Within HSE06@PBE, a sheet of WMoS4 (+1.5% biaxial strain in its plane) is found to have a calculated band gap of 1.96 eV. galena (PbS) (Fm-3m) (+1.5% uniaxial strain along [110]) was studied in PET-OMAD-S (machine-learned potential), where its energy relative to the unstrained cell equals 0.792 meV/atom and its uniaxial stress, positive in tension equals 0.653 GPa. Within PBE+D3(BJ), Hg3S2Te (C2) ((100)-plane biaxial strain: +2.4%) is found to have a calculated band gap of 0.63 eV. dolomite-type SrB2SnO6 (R-3) ((0001) biaxial strain, ε∥ = +3%, ε⊥ = 0) was studied in PBE (remark: without LO-TO splitting), where its highest zone-center phonon equals 1140 cm⁻¹. Within PET-OMAD-S+D3(BJ) (machine-learned potential), GeSi5N8 (Pm) is found to have a volume of 10.6 Å³ per atom. Within PBEsol, intermetallic RuRh (R-3m) is found to have a resistivity times mean free path, ρλ (in the basal plane) of 3.860 10⁻¹⁶ Ω m² and a resistivity times mean free path, ρλ (along c) of 4.757 10⁻¹⁶ Ω m². hafnium zirconium sulfide (HfZr3S8) (Amm2) was studied in LAK (remark: doubtful: it includes the strain energy of another functional's geometry), where its formation energy equals -1.57 eV per atom. Within AM05, CuSbTe2 (R3m) (remark: doubtful: it includes the strain energy of another functional's geometry) is found to have a formation energy of 0.13 eV per atom. Within HSE03, scandium indium nitride (Sc4InN5) (I4/m) ((100)-plane biaxial strain: -2.4%) is found to have a calculated smallest direct gap of 2.429 eV. titanium carbide (Ti8C5) (R-3m) (at 8 gigapascals) was studied in PET-OMat-S (machine-learned potential), where its volume equals 11.9 Å³ per atom. Within PBEsol, strontium hafnium zirconium oxide (Sr2HfZrO6) (P4/mmm) is found to have a lattice constant a of 4.114 Å, a lattice constant c of 8.231 Å, a density of 6.447 g/cm³, a mean distance to the nearest neighbour of 2.222 Å, a shortest distance from Zr to its first shell of neighbours of 2.057 Å and a longest distance from Zr to its first shell of neighbours of 2.071 Å. Within PBE, scandium titanium aluminum oxide (ScTiAl2O6) (P-3m1) (remark: doubtful: it includes the strain energy of another functional's geometry) is found to have a formation energy of -3.04 eV per atom.